First-principles data

an In vacancy near the interface of Al2O3 on cation-terminated In0.5Ga0.5As(001), 9.3 Å into the In0.5Ga0.5As from interface 2, the lower cation-terminated (001) face of In0.5Ga0.5As against Al2O3, at a site bonded to 4 As | TASK (remark: one site in one model; the defect moves or rebonds away from this site; not converged with the cell's size; the same calculation in HSE06 missed its lab check) | effective correlation energy U (negative for negative-U behavior), charge state +1: 1.04 eV | effective correlation energy U (negative for negative-U behavior), charge state 0: -0.83 eV | effective correlation energy U (negative for negative-U behavior), charge state -1: 0.54 eV
O atom in an interstitial position near the boundary between orthorhombic Hf0.5Zr0.5O2(100) and amorphous SiO2, 5.6 Å into the orthorhombic Hf0.5Zr0.5O2 from interface 2, bonded to 2 Hf + 1 O at charge 0, bonded to 2 Hf + 1 Zr at charge -2 | TASK (remark: one site in one model; the same calculation in HSE06 missed its lab check) | effective correlation energy U (negative for negative-U behavior), charge state -1: -0.89 eV
near-interface V_Al, SiO2 on the polar faces of Al0.25Ga0.75N, 1.4 Å deep in Al0.25Ga0.75N from interface 2, the N-polar (000-1) face of Al0.25Ga0.75N in contact with SiO2, 4-fold N coordinated | TASK (remark: one site in one model; the defect moves or rebonds away from this site; includes a wider rearrangement of the stack; the same calculation in HSE06 missed its lab check) | effective correlation energy U (negative for negative-U behavior), charge state 0: -1.14 eV | effective correlation energy U (negative for negative-U behavior), charge state -1: 1.12 eV
an O vacancy near the interface of SiO2 on 4H-SiC(1-100), 2.0 Å into the amorphous SiO2 from interface 1, at a site bonded to 2 Si | r²SCAN (remark: one site in one model; a nearby site is lower; a lower state of another sort isn't counted; the carrier is trapped on other atoms nearby; the same calculation in HSE06 missed its lab check) | effective correlation energy U (negative for negative-U behavior), charge state -1: 1.11 eV
an O vacancy near the interface of amorphous Al2O3 on monolayer WSe2, 4.3 Å into the amorphous Al2O3 from interface 2, at a site bonded to 3 Al | TASK (remark: one site in one model; includes a wider rearrangement of the stack; the defect moves or rebonds away from this site; not converged with the cell's size; a lower structure may be missing; the same calculation in HSE06 missed its lab check) | effective correlation energy U (negative for negative-U behavior), charge state +1: -1.59 eV
O at an interstitial site in amorphous In-Ga-Zn oxide (In:Ga:Zn = 2:3:1 at. ratio), at a site where it relaxes in charge state 0 to a peroxide ion, with O–In bonds of 2.11 and 2.17 Å on one O and 2.12 and 2.12 Å on the other | HISS (remark: a learned potential made the glass; not checked against measurements, and a related check on crystals missed; a single hole may be bound too weakly; one site in one model; includes a lasting rearrangement of the glass; a lower form of another sort isn't counted) | effective correlation energy U_eff: -0.59 eV
extra O atom at an interstitial site near the amorphous HfO2/amorphous InGaZn4O7 interface, distance to interface 2 = 1.0 Å, in a-InGaZn4O7, CN(O) = 2 at q = +2, CN(Hf) = 2 and CN(Zn) = 1 at q = -2 | HISS (remark: one site in one model; the defect moves or rebonds away from this site; the same calculation in HSE06 missed its lab check) | effective correlation energy U (negative for negative-U behavior), charge state +1: -0.94 eV
O vacancy in the vicinity of the a-SiO2/a-La2O3 interface, d = 4.6 Å from interface 2 into a-SiO2, local coordination 2 × Si | TASK (remark: one site in one model; includes a wider rearrangement of the stack; not converged with the cell's size; the same calculation in HSE06 missed its lab check) | effective correlation energy U (negative for negative-U behavior), charge state 0: 5.28 eV
extra O atom at an interstitial site near the amorphous HfO2/amorphous In2O3 interface, site 0.0 Å deep on the a-HfO2 side of interface 1, coordination 1 Hf + 2 O for q = +2, 2 Hf + 1 In for q = -2 | HSE (remark: one site in one model; not converged with the cell's size; this method missed its lab check) | effective correlation energy U (negative for negative-U behavior), charge state +1: 0.07 eV | effective correlation energy U (negative for negative-U behavior), charge state 0: 1.33 eV | effective correlation energy U (negative for negative-U behavior), charge state -1: -0.96 eV
V_Ge near the SiO2/Si0.5Ge0.5(001) interface with Si0.5Ge0.5 coherently strained to Si, 3.3 Å into Si0.5Ge0.5 from interface 2, local environment 2 Ge + 2 Si | r²SCAN (remark: one site in one model; a nearby site is lower; a lower state of another sort isn't counted; not converged with the cell's size; the same calculation in HSE06 missed its lab check) | effective correlation energy U (negative for negative-U behavior), charge state 0: 0.08 eV
O_i near the interfaces of Hf0.5Zr0.5O2 with a SiO2 interlayer on Si(001), SiO2 on the top face of Si(001), in the amorphous SiO2 0.9 Å from interface 1, 2-fold Si-coordinated at charge +1, 2-fold at charge -2 | TASK (remark: one site in one model; its rebonding leaves an atom further out short of a bond; the defect moves or rebonds away from this site; not converged with the cell's size; its depth differs with its charge; the same calculation in HSE06 missed its lab check) | effective correlation energy U (negative for negative-U behavior), charge state -1: -2.23 eV
As_Si point defect near the Si4O5N2/Si(001) interface, distance to interface 2 = 1.6 Å, in a-Si4O5N2, nearest neighbors 1 × N, 3 × O | HISS (remark: one site in one model; includes a wider rearrangement of the stack; not converged with the cell's size; the same calculation in HSE06 missed its lab check) | effective correlation energy U (negative for negative-U behavior), charge state 0: 0.62 eV
missing Si atom close to the Si2N2O/Si(001) heterointerface, 5.0 Å into Si from interface 2, 4-fold Si-coordinated site | TASK (remark: one site in one model; a nearby site is lower; a lower state of another sort isn't counted; its rebonding leaves an atom further out short of a bond; not converged with the cell's size; the same calculation in HSE06 missed its lab check) | effective correlation energy U (negative for negative-U behavior), charge state +1: -0.14 eV | effective correlation energy U (negative for negative-U behavior), charge state 0: 1.25 eV
nitrogen substituting for oxygen near the interface of amorphous HfO2 on amorphous In3GaZn2O8, layer: amorphous In3GaZn2O8, distance from interface 1: 0.5 Å, bonded atoms: 1 Ga + 1 Hf + 1 Zn | HSE (remark: one site in one model; includes a wider rearrangement of the stack; this method missed its lab check) | effective correlation energy U (negative for negative-U behavior), charge state 0: 0.59 eV
Ga vacancy near the SiO2/GaN(1-100) interface, GaN side of interface 2, depth 3.4 Å, 4 N first neighbours | TASK (remark: one site in one model; the defect moves or rebonds away from this site; not converged with the cell's size; the same calculation in HSE06 missed its lab check) | effective correlation energy U (negative for negative-U behavior), charge state +3: 1.65 eV
near-interface carbon interstitial in Al2O3/4H-SiC(0001), 1.7 Å into the 4H-SiC from interface 2, the C face, (000-1), of 4H-SiC against Al2O3, bonded to 2 C at charge +2, bonded to 2 C + 1 Si at charge -2 | r²SCAN (remark: one site in one model; includes a wider rearrangement of the stack; the defect moves or rebonds away from this site; not converged with the cell's size; the same calculation in HSE06 missed its lab check) | effective correlation energy U (negative for negative-U behavior), charge state +1: -0.95 eV | effective correlation energy U (negative for negative-U behavior), charge state 0: 1.00 eV | effective correlation energy U (negative for negative-U behavior), charge state -1: 1.04 eV | effective correlation energy U (negative for negative-U behavior), charge state -2: 0.53 eV
Mo substituting for Al near the interface of amorphous Al2O3 on single-layer MoS2, d = 2.3 Å from interface 1 into a-Al2O3, local coordination 4 × O | r2SCAN+rVV10 (remark: one site in one model; includes a wider rearrangement of the stack; not converged with the cell's size; a broken-symmetry spin state; its depth differs with its charge; the same calculation in HSE06 missed its lab check) | effective correlation energy U (negative for negative-U behavior), charge state 0: 0.20 eV
interstitial oxygen near the interface between Al2O3 and Ge(001), 0.5 Å into the Ge from interface 2, the lower (001) face of Ge against Al2O3, bonded to 3 Ge at charge 0, bonded to 1 Al + 2 Ge at charge -2 | r²SCAN (remark: one site in one model; includes a wider rearrangement of the stack; the defect moves or rebonds away from this site; not converged with the cell's size; its depth differs with its charge; the same calculation in HSE06 missed its lab check) | effective correlation energy U (negative for negative-U behavior), charge state -1: -0.10 eV
carbon substituting for hafnium near the interface of amorphous HfO2 on amorphous SiO2, d = 0.1 Å from interface 2 into a-SiO2, local coordination 7 × O | TASK (remark: one site in one model; includes a wider rearrangement of the stack; not converged with the cell's size; the same calculation in HSE06 missed its lab check) | effective correlation energy U (negative for negative-U behavior), charge state 0: 4.43 eV | effective correlation energy U (negative for negative-U behavior), charge state -1: -2.25 eV | effective correlation energy U (negative for negative-U behavior), charge state -2: 2.79 eV | effective correlation energy U (negative for negative-U behavior), charge state -3: -1.17 eV
Ga-vacancy defect near the interface of a pseudomorphically strained Al0.25Ga0.75N epilayer on GaN(0001), depth 1.0 Å in GaN, interface 1 = Ga-polar (0001) GaN meeting Al0.25Ga0.75N, 4 N nearest neighbours | TASK (remark: one site in one model; the same calculation in HSE06 missed its lab check) | effective correlation energy U (negative for negative-U behavior), charge state -1: 0.42 eV | effective correlation energy U (negative for negative-U behavior), charge state -2: 0.43 eV
V_O near the a-Al2O3/bixbyite-In2O3(001) interface, d = 4.1 Å from interface 2 into a-Al2O3, local coordination 3 × Al | TASK (remark: one site in one model; a nearby site is lower; a lower state of another sort isn't counted; not converged with the cell's size; a lower structure may be missing; the same calculation in HSE06 missed its lab check) | effective correlation energy U (negative for negative-U behavior), charge state +1: -1.11 eV
near-interface V_Al, Si3N4 on the polar faces of Al0.25Ga0.75N, distance into Al0.25Ga0.75N from interface 1 of 5.8 Å, interface 1 being the metal-polar (0001) face of Al0.25Ga0.75N against Si3N4, neighbours 4 N | HSE (remark: one site in one model; this method missed its lab check) | effective correlation energy U (negative for negative-U behavior), charge state -1: 0.08 eV
near-interface arsenic vacancy in the Al2O3/In-terminated InAs(001) stack, 8.2 Å into the InAs from interface 2, the lower cation-terminated (001) face of InAs against Al2O3, at a site bonded to 4 In | HISS (remark: one site in one model; the same calculation in HSE06 missed its lab check) | effective correlation energy U (negative for negative-U behavior), charge state +2: -0.51 eV | effective correlation energy U (negative for negative-U behavior), charge state +1: 1.03 eV | effective correlation energy U (negative for negative-U behavior), charge state 0: -0.19 eV
Hf on Si's site near the interface of HfO2 on Si(001), 0.4 Å into the amorphous HfO2 from interface 2, the lower (001) face of Si against HfO2, at a site bonded to 2 O + 2 Si | r²SCAN (remark: one site in one model; includes a wider rearrangement of the stack; not converged with the cell's size; the same calculation in HSE06 missed its lab check) | effective correlation energy U (negative for negative-U behavior), charge state +1: 0.40 eV
an As vacancy near the interface of HfO2 on In-terminated InAs(001), 8.1 Å into the InAs from interface 1, the upper cation-terminated (001) face of InAs against HfO2, at a site bonded to 4 In | HISS (remark: one site in one model; includes a wider rearrangement of the stack; not converged with the cell's size; the same calculation in HSE06 missed its lab check) | effective correlation energy U (negative for negative-U behavior), charge state -2: -0.30 eV
interstitial H near the Al2O3/GaAs(001) interface, the GaAs being As-terminated, 8.8 Å into the GaAs from interface 1, the upper As-terminated (001) face of GaAs against Al2O3, bonded to 1 As + 1 Ga at charge +1, bonded to 1 Ga at charge -1 | HISS (remark: one site in one model; the same calculation in HSE06 missed its lab check) | effective correlation energy U (negative for negative-U behavior), charge state 0: -0.86 eV
missing Si atom close to the Si3N4/Si(111) heterointerface, 1.7 Å into Si from interface 1, 4-fold Si-coordinated site | TASK (remark: one site in one model; the defect moves or rebonds away from this site; the same calculation in HSE06 missed its lab check) | effective correlation energy U (negative for negative-U behavior), charge state +1: -0.99 eV | effective correlation energy U (negative for negative-U behavior), charge state 0: 3.37 eV | effective correlation energy U (negative for negative-U behavior), charge state -1: -1.23 eV
nitrogen substituting for oxygen near the interface of amorphous Al2O3 on amorphous In3GaZn2O8, layer: amorphous In3GaZn2O8, distance from interface 1: 0.1 Å, bonded atoms: 1 Al + 1 Ga + 1 In | r²SCAN (remark: one site in one model; includes a wider rearrangement of the stack; not converged with the cell's size; an unsure charge correction; its depth differs with its charge; the same calculation in HSE06 missed its lab check) | effective correlation energy U (negative for negative-U behavior), charge state +4: 0.91 eV | effective correlation energy U (negative for negative-U behavior), charge state +3: 0.36 eV | effective correlation energy U (negative for negative-U behavior), charge state +2: -0.04 eV
O vacancy in the vicinity of the a-SiO2/a-ZrO2 interface, d = 2.0 Å from interface 2 into a-ZrO2, local coordination 3 × Zr | r²SCAN (remark: one site in one model; not converged with the cell's size; a lower structure may be missing; the same calculation in HSE06 missed its lab check) | effective correlation energy U (negative for negative-U behavior), charge state +1: -0.34 eV
vacant In site close to the coherent, pseudomorphic In0.5Ga0.5As/InP(001) interface, InP side of interface 1, depth 6.7 Å, 4 P first neighbours | HSE (remark: one site in one model; the defect moves or rebonds away from this site; this method missed its lab check) | effective correlation energy U (negative for negative-U behavior), charge state +2: -0.71 eV | effective correlation energy U (negative for negative-U behavior), charge state +1: 1.33 eV
interstitial O in amorphous In-Ga-Zn oxide (In:Ga:Zn = 10:1:1), at a site where it rests at charge 0 as a peroxide ion, with O bonded to In at 2.23 Å, In at 2.25 Å, and O bonded to Zn at 1.97 Å, In at 2.26 Å, In at 2.41 Å | HSE (remark: a learned potential made the glass; not checked against measurements, and a related check on crystals missed; a single hole may be bound too weakly; one site in one model) | effective correlation energy U_eff: -0.53 eV
an O vacancy near the interface of amorphous Y2O3 on amorphous SiO2, 3.0 Å into the amorphous SiO2 from interface 1, at a site bonded to 2 Si | HSE (remark: one site in one model; a nearby site is lower; a lower state of another sort isn't counted; includes a wider rearrangement of the stack; not converged with the cell's size; this method missed its lab check) | effective correlation energy U (negative for negative-U behavior), charge state +1: -2.64 eV